Calculated properties

Ba2Pd6SnSi (space group #12)
functional: r2SCAN
formation enthalpy: -0.7 eV per atom

RhPt3 (space group #123)
functional: r2SCAN
Rh atomic magnetic moment μ(Rh): 1.08 Bohr magnetons

SrCaMg2Ag4 (space group #166)
functional: r2SCAN
strontium electric field gradient (Vzz): -4.01 ×10²¹ V/m²
ηQ(Sr): 0.00
magnitude of the Sr quadrupole coupling constant: 29.6 MHz
position of the highest-frequency peak in the strontium NQR spectrum: 4.93 MHz
calcium electric field gradient (Vzz): -1.59 ×10²¹ V/m²
ηQ(Ca): 0.00

Na6W6O19(SeO3)2 (space group #5)
functional: r2SCAN
formation enthalpy: -2.1 eV per atom